Simulation summary

Nb5Mo3 (P4/mmm), 3 GPa by HSE12s → density of states within about 0.2 eV of the Fermi energy 0.721 states/eV per atom
fluorite-type CoSi2 (Fm-3m), +2.25% shear strain between [110] and [001] by GFN1-xTB (tight binding) → strain energy Es 1.279 meV atom⁻¹, τ_shear 1.253 GPa
Ga4BAs3Sb2 (R3m), in the unit cell of Al4BAs3Sb2 by LAK → density of states within about 0.2 eV of the Fermi energy 0.049 states/eV per atom
Cu2Ag2Zn (I4/mmm), in the unit cell of Pd2Ag2Zn by HSE06 hybrid DFT (remark: without LO-TO splitting) → ω_max(Γ) 171 1/cm
LaSnN2I (P21/m), at 2 GPa by DFT (PBEsol) (remark: without LO-TO splitting) → ω_max(Γ) 675 1/cm
SrCuTeF (P4/nmm), uniaxial strain ε = -2.4% along [100] by DFT-LDA → strain energy Es 3.450 meV atom⁻¹, stress along the uniaxial loading direction (positive for tension) -2.299 GPa
Rb2SCl4IBr (I4mm) by DFT-LDA (remark: doubtful: it includes the strain energy of another functional's geometry) → formation energy from the elements -1.2 eV per atom
Mg2Hg3STe4 (R3m) by DFT (PBEsol) → lowest ω_opt(Γ) (< 0 if imaginary) 14.44 1/cm
CuAu-I-type PtMn, uniaxial strain ε = -1.6% along [001] by r2SCAN+rVV10 (remark: doubtful: the run may have ended in a false, metastable or unconverged electronic or spin state) → density of states within about 0.4 eV of the Fermi energy 0.326 states/eV per atom, largest atomic spin magnetic moment 4.006 Bohr magnetons [experiment: unstrained PtMn (P4/mmm): ordered moment = 4.3 μB (for Mn, neutron diffraction)]
NiAs-type SnCu, +2.4% biaxial strain in (10-10), no Poisson relaxation by r2SCAN meta-GGA → average distance from each atom to its closest neighbor 2.650 Å, min. Sn–1NN distance 2.734 Å, maximum distance from Sn to its first-shell neighbors 2.740 Å
Ta2Nb2CN (P3m1), ε_biax = +2% in the (0001) plane by PET-MAD-S 1.6 (machine-learned potential) → strain energy Es 11.93 meV atom⁻¹, direction-averaged in-plane stress σip (positive for tension) 6.879 GPa
CaZr2Ni2 (I4/mmm) by HISS → theoretical electronic band gap 0.0 eV
Pt2Al3 (R-3m) by MACE-MPA-0 (machine-learned potential) (remark: without LO-TO splitting) → ω_max(Γ) 302 1/cm
LaNi2SbC (Cmcm) by DFT (PBEsol) → lowest ω_opt(Γ) (< 0 if imaginary) 67.24 1/cm
ZrTaRu2 (P4/mmm) by HSEsol (remark: doubtful) → average Fermi velocity 7.356 10⁵ m/s
Sr2Li2CoO2S2 (I4/mmm), uniaxial strain ε = +1.5% along [001] by r2SCAN+SOC → density of states within about 0.2 eV of the Fermi energy 0.292 states/eV per atom, largest atomic spin magnetic moment 2.036 Bohr magnetons, maximum absolute local orbital moment 0.079 Bohr magnetons
CaNi4O8 (R-3m), uniaxial strain ε = -1% along [0001] by r2SCAN meta-GGA (remark: without LO-TO splitting) → ω_max(Γ) 642 1/cm
CuO (P42/mmc), -2.4% uniaxial strain along [100], other dimensions held by TM → theoretical electronic band gap 0.0 eV
MgGeSe2 (P-3m1) by CAM-B3LYP → cell volume per atom 22 Å3/atom
Sr3CuAg2As3 (R32), 6 GPa by HSE06 hybrid DFT → density of states within about 0.2 eV of the Fermi energy 0.061 states/eV per atom
HgO2 (Pa-3) by LAK → density of states within about 0.4 eV of the Fermi energy 0.203 states/eV per atom
BSe (R-3m), -0.8% biaxial strain in the (0001) plane by PET-MAD-S 1.6+D3(BJ) (machine-learned potential) → cell volume per atom 15 Å3/atom
Mg2Zn2S3Te (P3m1) by PET-OMAD-S (machine-learned potential) → stiffness matrix element C44 17.59 GPa, Poisson's ratio (Voigt–Reuss–Hill average) 0.337, aggregate compressional wave velocity VP 4.783 km/s, polycrystalline shear wave velocity 2.374 km/s, Debye temperature ΘD from the average sound velocity 278.9 K
Zn5InGe (P4/mmm) by DFT (PBEsol) → formation energy from the elements 0.1 eV per atom